First-principles data

[HSE06 hybrid DFT] Nd2GeS (#15) (remark: 4f levels left out): calculated band gap = 0.00 eV
[HSE06 hybrid DFT] Na3SbO (#2): calculated band gap = 1.09 eV
[r2SCAN meta-GGA] La4Zn2O (I4/mmm): calculated band gap = 0.00 eV
[HSE06 hybrid DFT] BaPb6Cu2S8 (P4332): calculated band gap = 1.61 eV